At the PBEsol+DMFT level, substitutional iron on the platinum site (Fe$_\text{Pt}$) (site 3 of 5) in tetragonal Rh$_3$Pt$_{12}$Cu in P4/mmm, #123 (8.33% Fe) shows a largest long-lived d-shell local moment in the paramagnetic state of 2.869 μ_B and a max. instantaneous d moment of 3.035 μ_B.
According to PBEsol+DMFT, Cl substituting for C (site 2 of 3) in Ti8C5 in R-3m (20% Cl) has a largest long-lived d-shell local moment in the paramagnetic state of 0.120 μ_B and a max. instantaneous d moment of 1.585 μ_B.